Computed values

DFT (PBE) gives TaSi₃C₂Ge₂ (Cmm2) (pressure: 5 GPa) a N(E) within ~0.2 eV of E_F of 0.316 states/eV per atom. DFT-LDA predicts that SnAl4 (I4/mmm) (remark: doubtful) has a N(E) within ~0.2 eV of E_F of 0.394 states/eV per atom. r2SCAN meta-GGA gives BaSb₂ (P2₁/m) (under biaxial strain of +1.5% in the (001) plane) a N(E) within ~0.2 eV of E_F of 0.108 states/eV per atom, a strain energy of 2.966 meV per atom and an average of the two in-plane principal stresses (tension taken as positive) of 0.860 GPa. DFT (PBE) gives Fe₄P (Pm3̄m) a N(E) within ~0.2 eV of E_F of 0.971 states/eV per atom, a spin polarization ratio near the Fermi energy of -67.62 % and a maximum site-projected spin moment of 3.209 μ_B. DFT (PBE) predicts that ε-Ti2N (P42/mnm) has a N(E) within ~0.2 eV of E_F of 0.476 states/eV per atom. revPBE gives ordered Ge₀.₅Si₀.₅AlO₃ (P6̄m2) (pressure: 3 GPa) a N(E) within ~0.2 eV of E_F of 0.165 states/eV per atom. TPSS gives Hf₂NO (R3̄m) a N(E) within ~0.2 eV of E_F of 0.401 states/eV per atom and a mean carrier speed at the Fermi energy of 7.011 10⁵ m/s. WC predicts that TiCoCu₂ (Pmmm) (ε_[100] = -0.75%, uniaxial) has a N(E) within ~0.2 eV of E_F of 0.615 states/eV per atom, a mean carrier speed at the Fermi energy of 3.199 10⁵ m/s, a spin polarization ratio near the Fermi energy of -19.36 % and a maximum site-projected spin moment of 0.614 μ_B. r2SCAN meta-GGA predicts that Pt₂Rh (P3̄m1) has a N(E) within ~0.2 eV of E_F of 1.835 states/eV per atom and a mean carrier speed at the Fermi energy of 3.610 10⁵ m/s. DFT (PBE) gives ilmenite-type silver bismuthate (under biaxial strain of -2.4% in the (0001) plane) (remark: doubtful) a N(E) within ~0.2 eV of E_F of 0.202 states/eV per atom. r2SCAN meta-GGA predicts that Mg₄Ag₃Au (Im3̄m) (under biaxial strain of -2.25% in the (001) plane) has a N(E) within ~0.2 eV of E_F of 0.268 states/eV per atom and an average of the two in-plane principal stresses (tension taken as positive) of -1.578 GPa. SCAN predicts that RhCo4 (R-3m) has a N(E) within ~0.2 eV of E_F of 0.781 states/eV per atom, a spin polarization ratio near the Fermi energy of -63.52 % and a maximum site-projected spin moment of 1.979 μ_B. r2SCAN meta-GGA predicts that ordered Hf₀.₅Zr₀.₅ (P6̄m2) has a N(E) within ~0.2 eV of E_F of 0.757 states/eV per atom and a mean carrier speed at the Fermi energy of 3.667 10⁵ m/s. r2SCAN meta-GGA predicts that TaGeSi (I4mm) (using the WGeSi cell parameters) has a N(E) within ~0.2 eV of E_F of 0.247 states/eV per atom. DFT (PBEsol) predicts that Si₃GeSn₂ (Imm2) has a N(E) within ~0.2 eV of E_F of 0.080 states/eV per atom. PBE+D3(BJ) gives ZrSSe (P6̄m2) (remark: doubtful) a N(E) within ~0.2 eV of E_F of 0.227 states/eV per atom.